First-principles data

1. amorphous Ta3N5, reaction Ta-N + H2O → Ta-OH + H-N of one molecule with one Ta-N bond, at one 1.93 Å bond picked for a low transition state and for a low product, with the attacked Ta bonded to 6 N, and the leaving N to 2 Ta at an angle of 145° to the bond, in the product: r2SCAN+rVV10 (remark: a learned potential made the glass; other bonds change too; the attacked bond doesn't fully break) distance from the attacked Ta to the leaving N 2.06 Å, distance from the attacked Ta to the molecule's O 2.43 Å, distance from the molecule's O to the transferred H 2.38 Å, distance from the leaving N to the transferred H 1.03 Å